Within r2SCAN, (100) cleavage of Ge (No. 227) (cleaved between layers 1.42 Å apart, reconstructed surface cell 8.03 × 8.03 Å) (remark: not checked against measurements) is found to have a Griffith work of fracture after relaxation (both fracture surfaces together, lowest-energy structure identified by r2SCAN) of 2.12 J m-2.
Cleavage on the (100) plane of Cu3Sn (Pmmn) (D0a structure, axes b < c < a, cut between atomic planes 1.35 Å apart, with Cu and Sn outermost on one side and Cu on the other) was studied in r2SCAN+rVV10 on r2SCAN geometries (remark: not checked against measurements), where its Griffith work of fracture after relaxation in a 1×1 in-plane cell (both fracture surfaces together) equals 2.85 J m-2, its unrelaxed work of separation (both surfaces combined) equals 3.21 J m-2 and its σ$_{max}$ of the rigid traction–separation curve (estimated at the r²SCAN peak position) equals 16.9 GPa.
Within RPBE on rescaled r2SCAN geometries, cleavage through a sheet of Ru on Cu sites in the (111) plane of Cu (Fm-3m) (6.03 Ru per nm² or 1 per 3 primitive cells of the plane, neutral cell, cut between atomic planes 2.06 Å apart) (remark: not checked against measurements; may be of another magnetic state) is found to have a relaxed work of separation W$_{sep}$ (both surfaces combined) of 2.45 J m-2.
Within r2SCAN+rVV10 on r2SCAN geometries, cleavage through a sheet of Ti on Mo sites in the (100) plane of Mo (Im-3m) (2.52 Ti per nm² or 1 per 4 primitive cells of the plane, neutral cell, cut between atomic planes 1.58 Å apart) (remark: not checked against measurements; r2SCAN probably overstates the clean faces' magnetism) is found to have a relaxed work of separation W$_{sep}$ (both surfaces combined) of 7.44 J m-2.
(211) cleavage of MgO (No. 225) (separated between two adjacent mixed Mg–O layers, originally 0.86 Å apart) was studied in r2SCAN+rVV10 on r2SCAN geometries (remark: not checked against measurements; the clean faces are a reconstruction, which may need heat to form), where its Griffith work of fracture after relaxation in a 1×1 in-plane cell (both fracture surfaces together) equals 6.67 J m-2.
(11$\bar{2}$0) cleavage of TaN (No. 189) (ε structure, separation between atomic layers 1.58 Å apart, one surface exposing N, the opposite surface exposing Ta) was studied in r2SCAN (remark: not checked against measurements; may depend on the slab's thickness; r2SCAN probably overstates the clean faces' magnetism; the clean faces are a reconstruction, which may need heat to form), where its Griffith work of fracture after relaxation in a 1×1 in-plane cell (both fracture surfaces together) equals 4.95 J m-2.
Within PBEsol on rescaled r2SCAN geometries, (111) cleavage of LiF (No. 225) (stepped cleavage, 5.64 × 5.64 Å surface cell, γ = 60°) (remark: not checked against measurements; may be of another magnetic state; a lower structure may be missing; may depend on the slab's thickness) is found to have a Griffith work of fracture after relaxation (both fracture surfaces together, lowest-energy structure identified by r2SCAN) of 1.653 J m-2.
(211) cleavage of ScN (No. 225) (separated between two adjacent mixed Sc–N layers, originally 0.92 Å apart) was studied in HSE06 on r2SCAN geometries (remark: not checked against measurements; may depend on the slab's thickness), where its Griffith work of fracture after relaxation in a 1×1 in-plane cell (both fracture surfaces together) equals 7.12 J m-2.